hafnium(IV) silicate (#26) | DFT (PBE) | m_e*: 0.65 m0
Br6CdCs2Pb (#225), +2% (001) biaxial strain, out-of-plane dimension fixed | DFT (PBE) | hole eff. mass (directional harmonic avg.): 0.528 m0
MgSc2N2F2 (F-43m) | SevenNet-0 (machine-learned potential) | formation energy: -2.26 eV/atom
Al4AsSb3 (Cm) | GLLB-SC | m_e*: 0.30 m0
Ti2PdNiSi2 (P21/m) | PET-OMat-S (machine-learned potential) | B_0: 165 GPa
24R-carborundum, +1.5% equibiaxial strain in (0001) | DFT (PBEsol) | out-of-plane strain ε_⊥ for the (0001) orientation: -0.306 %
MgO4SiZn (#74), uniaxial strain ε = -2.4% along [010] | r2SCAN meta-GGA | elastic strain energy: 4.926 meV atom⁻¹ | applied uniaxial stress (σ > 0 for tension): -6.882 GPa
ZnWO4, sheet | DFT (PBEsol) | computed bandgap: 3.50 eV
ordered ZnS0.5Se0.5 (#115) | DFT (PBE) | computed bandgap: 1.47 eV
AgLi2Pb (#216) | DFT (PBEsol) | C44: 39.38 GPa | ν_H: 0.319
Zn6AlSb (R-3m) | PET-OMAD-S (machine-learned potential) | V/N: 17.1 A^3/atom
Co6Ge6Mg (#191), +3% equibiaxial strain in (0001) | DFT (PBEsol) (remark: doubtful) | elastic strain energy: 23.73 meV atom⁻¹